First-principles data

When Ge6SnTe8 (R-3) ([11-20]–[0001] shear strain: +2.25%) is calculated with r²SCAN+rVV10, the mean distance to the closest neighbouring atom is 2.732 Å, the shortest Sn–X distance (X in the first shell) is 2.964 Å and the distance from Sn to its farthest first-shell neighbor is 2.971 Å.
We ran DFT-r2SCAN on PtNi2In4 (R-3m) (uniaxial [0001] strain of +3%, laterally clamped) and found that its mean distance to the closest neighbouring atom is 2.659 Å, its shortest Pt–X distance (X in the first shell) is 2.646 Å and its distance from Pt to its farthest first-shell neighbor is 2.782 Å.
When Zr6RuC (P-1) (on the lattice of Zr6RuO) is calculated with DFT-r2SCAN, the mean distance to the closest neighbouring atom is 2.296 Å and the mean bond length between the C site and its 6 nearest neighbours is 2.265 Å.
When Cs2UO4 (I4/mmm) (+2.25% biaxial strain in the (001) plane, other dimensions held) is calculated with DFT-r2SCAN, the mean distance to the closest neighbouring atom is 2.373 Å, the shortest Cs–X distance (X in the first shell) is 3.195 Å and the distance from Cs to its farthest first-shell neighbor is 3.316 Å.
When HfSnS2Te2 (P-3m1) ((0001) in-plane biaxial strain of +2%, no out-of-plane cell relaxation) is calculated with r²SCAN+D3(BJ), the mean distance to the closest neighbouring atom is 2.750 Å, the shortest Te–X distance (X in the first shell) is 2.864 Å and the distance from Te to its farthest first-shell neighbor is 2.864 Å.
We ran DFT-r2SCAN on Ca2B2SiO7 (P-421m) (+2% uniaxial strain along [100], other dimensions held) and found that its mean distance to the closest neighbouring atom is 1.645 Å, its shortest B–X distance (X in the first shell) is 1.383 Å and its distance from B to its farthest first-shell neighbor is 1.611 Å.
When Cu3AgPb2Te6 (P1) (uniaxial [001] strain of +3%, laterally clamped) is calculated with DFT-r2SCAN, the mean distance to the closest neighbouring atom is 2.665 Å, the shortest Te–X distance (X in the first shell) is 2.561 Å and the distance from Te to its farthest first-shell neighbor is 3.036 Å.
When kesterite copper zinc tin selenide (uniaxial [100] strain of -3%, laterally clamped) is calculated with DFT-r2SCAN, the mean distance to the closest neighbouring atom is 2.415 Å, the shortest Zn–X distance (X in the first shell) is 2.438 Å and the distance from Zn to its farthest first-shell neighbor is 2.439 Å.